DFT results

When monoclinic C15H18N4O3 (#4) is calculated with r2SCAN+rVV10, the mean electron effective mass is 48.00 m_e. When BaEu(OH)2Cl2 (P3m1) is calculated with r²SCAN, the mean electron effective mass is 0.44 m_e. When InMoSbO6 (P42nm) is calculated with r²SCAN, the mean electron effective mass is 7.90 m_e. When SnCO3 (Pnma) is calculated with r2SCAN+rVV10, the mean electron effective mass is 1.60 m_e. We ran r2SCAN+rVV10 on LiTlHgTe2 (C2/m) and found that its mean electron effective mass is 0.26 m_e. We ran r²SCAN on orthorhombic RuFr3H7 (#42) and found that its mean electron effective mass is 0.55 m_e. We ran r²SCAN on orthorhombic InB3O6 (#72) and found that its mean electron effective mass is 0.60 m_e. When cubic MoTlCs2Cl6 (#225) is calculated with r2SCAN+U+rVV10, the mean electron effective mass is 1.40 m_e. When orthorhombic Tl2KCl3 (#71) is calculated with r2SCAN+rVV10, the mean electron effective mass is 0.58 m_e. We ran r²SCAN on cubic RhBaCsH6 (#216) and found that its mean electron effective mass is 1.10 m_e. When rhombohedral SnGe4Te4Se (#160) is calculated with r2SCAN+rVV10, the mean electron effective mass is 0.19 m_e. When monoclinic C4H4O4 (#14) is calculated with r2SCAN+rVV10, the mean electron effective mass is 5.60 m_e. When triclinic TiNpCsS4 (#2) is calculated with r2SCAN+rVV10, the mean electron effective mass is 4.30 m_e. We ran r2SCAN+rVV10 on monoclinic ZrSc2Cs2Se6 (#12) and found that its mean electron effective mass is 0.74 m_e. When orthorhombic Sr4CN4 (#62) is calculated with r²SCAN, the mean electron effective mass is 0.48 m_e. Experiment gives Cd2GeO4 (amorphous) an electron mass of 0.33 m_e. When olivine-type Cd2GeO4 (#62) is calculated with r²SCAN, the mean electron effective mass is 0.27 m_e. We ran r2SCAN+rVV10 on monoclinic GaAcSe2 (#11) and found that its mean electron effective mass is 0.48 m_e. When tetragonal Ag2BaTe2 (#139) is calculated with r2SCAN+rVV10, the mean electron effective mass is 0.33 m_e. When rhombohedral Sc2BiCaO6 (#146) is calculated with r²SCAN, the mean electron effective mass is 6.80 m_e. We ran r2SCAN+U+rVV10 on monoclinic CrBiO4 (#14) and found that its mean electron effective mass is 6.50 m_e. We ran r2SCAN+rVV10 on tetragonal LaTeCl (#129) and found that its mean electron effective mass is 0.44 m_e. We ran r2SCAN+rVV10 on RbCu2(CN)3·H2O (P21/c) and found that its mean electron effective mass is 1.50 m_e. We ran r2SCAN+U on TlU(PO4)2 (P-3m1) and found that its mean electron effective mass is 4.20 m_e. When rhombohedral Ca2TlNaCl6 (#146) is calculated with r2SCAN+rVV10, the mean electron effective mass is 0.96 m_e.